With DFT (PBEsol), we obtain for Sb$_{4}$GaP$_{4}$As in Imm2, orthorhombic a density of states within about 0.2 eV of the Fermi level of 0.329 states/eV per atom.
Calculations on AgCuNb in P6$_{3}$/mmc, hexagonal with rVV10 yield a density of states within about 0.2 eV of the Fermi level of 0.367 states/eV per atom.
Calculations on Al$_{2}$InBSb$_{4}$ in R3m, rhombohedral with hybrid DFT (HSE06) yield a density of states within about 0.2 eV of the Fermi level of 0.035 states/eV per atom.
Calculations on Sn4Te4SeS in P2/m with DFT-LDA (remark: doubtful) yield a density of states within about 0.2 eV of the Fermi level of 0.430 states/eV per atom.
Calculations on Pd$_{2}$WTi$_{3}$ in Cmmm, orthorhombic (at 1.5 GPa) with HSE12s+SOC yield a density of states within about 0.2 eV of the Fermi level of 0.728 states/eV per atom.
With hybrid DFT (HSE06), we obtain for BaAs$_{2}$InS$_{4}$ in I222, orthorhombic (using the BaAu$_{2}$InS$_{4}$ cell parameters) a density of states within about 0.2 eV of the Fermi level of 0.213 states/eV per atom.
With MS0, we obtain for calcium diantimonide in Cmcm, orthorhombic (remark: doubtful) a density of states within about 0.2 eV of the Fermi level of 0.323 states/eV per atom.
Calculations on titanium triselenide in P2$_{1}$/m, monoclinic ([010]–[100] shear strain: +1.2%) with DFT-LDA yield a density of states within about 0.2 eV of the Fermi level of 0.176 states/eV per atom.
Calculations on ZnY$_{4}$Si$_{3}$ in P4/mmm, tetragonal (using the Y$_{4}$ZnGa$_{3}$ cell parameters) with HISS yield a density of states within about 0.2 eV of the Fermi level of 0.635 states/eV per atom.
With BEEF-vdW, we obtain for ordered TiSe$_{0.5}$S$_{0.5}$ in Imma, orthorhombic (using the Zr$_{2}$SeS cell parameters) (remark: doubtful) a density of states within about 0.2 eV of the Fermi level of 1.039 states/eV per atom.
Calculations on niobium gallium carbide MAX phase with DFT-LDA yield a density of states within about 0.2 eV of the Fermi level of 0.443 states/eV per atom.
Calculations on ScAu5 in P4/mmm (on the lattice of YAu5) with MS2 yield a density of states within about 0.2 eV of the Fermi level of 0.365 states/eV per atom.